rev-vdW-DF2 on r2SCAN+rVV10 geometries gives one N2 molecule in amorphous CaMgSi2O6 (at one cell's lowest site, centred 2.26 Å from the nearest atom of the undisturbed glass, closest contact N to O 2.43 Å) (remark: not checked against measurements; a learned potential made the glass) a solution energy E_sol (gas-phase reference, negative = bound) of 0.68 eV.
r2SCAN meta-GGA gives Nb on V's site in V2AlC (space group P63/mmc) (remark: not checked against measurements) a solution energy of Nb relative to bulk Nb and bulk V of 0.34 eV.
r2SCAN meta-GGA predicts that a Pd dopant on a Nb site (Pd_Nb) in trigonal diniobium nitride (space group P-31m) (chemical potentials bounded by the elemental phases or spontaneous vacancy formation, competing compounds not considered) (remark: not checked against measurements) has a solution energy of Pd under Nb-rich conditions, relative to bulk Pd of 2.34 eV and a solution energy of Pd under N-rich conditions, relative to bulk Pd of 0.77 eV.
PBEsol on r2SCAN geometries predicts that Ta on Os's site in OsAl (space group Pm-3m) (rich limits set by the pure elements or spontaneous vacancies, ignoring other compounds) (remark: not checked against measurements) has a solution energy of Ta under Os-rich conditions, relative to bulk Ta of 0.42 eV and a solution energy of Ta under Al-rich conditions, relative to bulk Ta of -0.29 eV.